DFT results

Calculations on Ga2In4P3As3 in P3m1 (under an applied pressure of 1 GPa) with HSE06 yield a theoretical Eg^dir of 0.845 eV.

Calculations on Zn5SSe4 in R3m with PET-OMAD-S (machine-learned potential) yield a formation energy of -0.7 eV atom⁻¹.

Calculations on MgPb3S4 in C2/m with PBEsol yield a hole effective mass (harmonic mean over directions) of 0.218 m_0, a modulus of rigidity (Hill average) of 31.19 GPa, a Hill-averaged Young's modulus of 79.56 GPa, a polycrystalline Poisson's ratio ν (Hill average) of 0.276 and a vL (polycrystal) of 3.853 km s⁻¹.

Calculations on NbTaCTe2 in C2/m with BEEF-vdW yield a formation energy of -0.5 eV atom⁻¹.

With r²SCAN, we obtain for Ce3FeN in Pm-3m (remark: not the ground state; doubtful) an average volume per atom of 23 A^3/atom.

Calculations on Co2ZnMnSe4 in P-42m with r²SCAN (remark: doubtful: the cells may be in different spin or electronic states, so their differences needn't come from the stated change) yield an average volume per atom of 23 A^3/atom.

With TASK, we obtain for YLi2RbCl6 in R-3 (remark: doubtful) a hole effective mass (harmonic mean over directions) of 1.963 m_0.

Calculations on CdInAlSe3Te in P1 with HSE06 yield a theoretical electronic band gap of 2.1 eV.

With HSE06, we obtain for NbAgRu in P63/mmc (on the lattice of NbCuAg) (remark: without LO-TO splitting) a top zone-centre optical mode of 285 cm⁻¹.

Calculations on SnNiPd2 in P4/mmm with MS-B86bl yield an average volume per atom of 15 A^3/atom.

Calculations on Cs3Au2I in Immm with r²SCAN+SOC yield an electron effective mass of 0.52 m_0.

Calculations on γ-CsPbI3 in Pnma (-1% biaxial strain in the (001) plane) with HSE06 yield a theoretical Eg^dir of 3.320 eV, an elastic strain energy of 0.580 meV atom⁻¹ and an average in-plane stress (σxx + σyy)/2 (tensile > 0) of -0.199 GPa.

With PBEsol, we obtain for Al2B3P4Sb in R3m (fixed Al2B3P4As cell) (remark: without LO-TO splitting) a top zone-centre optical mode of 791 cm⁻¹.

Calculations on ordered Mg0.4Cd0.2Zn0.4Se in Imm2 with PBEsol yield a transverse elastic wave velocity in the polycrystal of 2.032 km s⁻¹ and a Debye temperature (elastic) of 232.6 K.

Calculations on NiCuAl2 in P3m1 with PBEsol yield a ρ0λ averaged over transport directions of 9.605 10⁻¹⁶ Ω m², a resistivity–mean free path product in the basal plane of 10.08 10⁻¹⁶ Ω m², a c-axis resistivity scaling figure of merit (ρ0λ) of 8.777 10⁻¹⁶ Ω m², a polycrystalline Poisson's ratio ν (Hill average) of 0.332, a vL (polycrystal) of 5.784 km s⁻¹ and a transverse elastic wave velocity in the polycrystal of 2.902 km s⁻¹.

With HSE06, we obtain for MnFe2Co3 in P4/mmm a N(E) within ~0.2 eV of EF of 0.223 states/eV per atom, a spin polarization near EF of -11.55 % and a maximum atom-resolved spin moment of 3.678 μ_B.

Calculations on GaAl6P4As3 in R3m with PBEsol (remark: without LO-TO splitting) yield a top zone-centre optical mode of 461 cm⁻¹.

Calculations on PbB2Se3S in C2 with RPA@r²SCAN yield an enthalpy of mixing ΔH_mix from the I422 end members PbB2Se4 and PbB2S4 of 6.933 meV atom⁻¹.

Calculations on Zn2AgBO4 in I-42m with HSE06 yield a theoretical electronic band gap of 2.1 eV.

With HSE06, we obtain for B19 TiPt in Pmma (+2% biaxial strain in the (001) plane, other dimensions held) (remark: without LO-TO splitting) a top zone-centre optical mode of 230 cm⁻¹.

Calculations on dihafnium sulfide (Hf2S) in P63/mmc (+1.2% equibiaxial strain in (10-10)) with HSE06 yield a theoretical electronic band gap of 0.0 eV.

As measured, unstrained SiO2 (α-cristobalite) has a refractive index of 1.484 (single value). As measured, unstrained SiO2 (α-quartz, P3121) has an exciton binding energy of 0.6 eV (single crystal, approximate, absorption edge minus first exciton peak). Calculations on beta-cristobalite silicon dioxide in I-42d ([110]–[001] shear strain: +2.4%) with HSE06+BSE yield an EB of the lowest-lying direct exciton of 1.337 eV and a n(589 nm) with excitonic effects of 1.545.

Calculations on RhTi2 in I4/mmm with SCAN+rVV10 yield an average volume per atom of 15 A^3/atom.

With HISS, we obtain for 1T-platinum(IV) sulfide in P-3m1 (+3% equibiaxial strain in (10-10)) a theoretical Eg^dir of 2.059 eV.